| Formula | System | Theory | Remark | ΔBE(O 1s) vs. gas-phase H2O (reference O bonded to 2 H) [eV] |
|---|---|---|---|---|
| bare (0001) β-Si3N4 | O atom (bonded to 2 Si of the surface) of adsorbed atomic O, coverage 0.67 per nm² | HSE06 ΔSCF on r2SCAN+rVV10 geometries | not checked against measurements; the surface is metastable, as it has a lower form; a bond of the surface opens | -2.69 |